Q: What does r²SCAN+rVV10 give for HfO2, tetragonal, S.G. P42/nmc, 37.5% of cation sites occupied by Ce (stress-free, one quasi-random Hf20Ce12O64 cell) (remark: the tetragonal cell is distorted, and is tetragonal only on average)?
A: The mean Bader charge of Ce is 2.41 e, the mean Bader charge of Hf is 2.73 e and the mean Bader charge of O is -1.31 e.

Task: estimate the ωB97M-V//ωB97X-D3(BJ) result for gaseous La(OMe)3 (name: trimethoxolanthanum).
Answer: change in the cation's energy on relaxing from the neutral's geometry -0.94 eV and change in the anion's energy on relaxing from the neutral's geometry -0.04 eV